| Formula | Case | Method | Remark | Mixing energy relative to isostructural SnCdO2 and SnMgO2 sheets [meV per atom] |
|---|---|---|---|---|
| Sn2MgCdO4 | sheet | MACE-MPA-0+D3(BJ) (machine-learned potential) | doubtful: the cell and its end members may not have kept one structure | -2.844 |